Calculated properties

Compound  Method  Remark  Activation energy in the easiest direction minus the bulk's [eV]  Activation energy in the easiest direction minus the bulk's, plus the segregation energy [eV]
Ti diffusion along the Σ17 (530)[001] symmetric tilt grain boundary in bcc Mo  PBEsol  the same calculation in r2SCAN missed its lab check; may depend on the cell's width  -1.69  -1.58